First-principles data

Crystal & Space group & Functional & Remark & Result \\
\hline
Sr2AuP & Fm-3m & r2SCAN + spin-orbit coupling & - & valence spin splitting 0.00 meV; valence spin splitting coefficient α 0.00 eV Å; conduction spin splitting 0.00 meV; conduction spin splitting coefficient α 0.00 eV Å \\
Li$_{3}$CrH$_{2}$O$_{2}$ & Cmmm & DFT (r2SCAN) & - & mean spins with what they induce (Cr) 3 μB \\
Pr$_{3}$(BO$_{3}$)$_{2}$Cl$_{3}$ & P6$_{3}$/m & hybrid DFT (HSE06) & 4f levels left out & calculated band gap 6.34 eV \\
TiGeSb & P4/nmm & DFT (r2SCAN) & - & interband ε2 (3 eV) 28; interband ε2 (5 eV) 13 \\
Zr$_{2}$Ir$_{5}$Al & Pbam & DFT (r2SCAN) & - & wavelength (dip in reflectance) 650 nm; reflectance (dip in reflectance) 50 % \\
Ag$_{6}$Ga & R-3 & DFT (r2SCAN) & - & nearest neighbours (Ag–Ga) 2.71 Å \\
CaWON$_{2}$ & P1 & DFT (r2SCAN) & - & r2SCAN gap without the coupling 2.76 eV \\
Cs$_{3}$NbOS$_{3}$ & R3m & r2SCAN + spin-orbit coupling & - & r2SCAN gap with the coupling 3.13 eV \\
BaLa4In5 & P4/mmm & DFT (r2SCAN) & - & field gradient Vzz (Ba) -6.19 ×10²¹ V/m²; field gradient's asymmetry (Ba) 0.00; quadrupole coupling size (Ba) 35.3 MHz; highest NQR line (Ba) 17.7 MHz \\
MnPdSi & P-62m & DFT (r2SCAN) & - & elastic constant (C11) 239 GPa; elastic constant (C12) 99.8 GPa; elastic constant (C13) 107 GPa; elastic constant (C33) 187 GPa; elastic constant (C44) 80.0 GPa \\
La$_{5}$Pt$_{2}$As & I4/mcm & DFT (r2SCAN) & - & states at the Fermi level 0.70 per eV per atom \\
Rh$_{2}$WO$_{6}$ & P4$_{2}$/mnm & DFT (r2SCAN) & - & plasma frequency 0.23 eV; rms Fermi velocity 1.20 ×10⁵ m/s; lowest plasma frequency 0.23 eV; highest plasma frequency 0.24 eV \\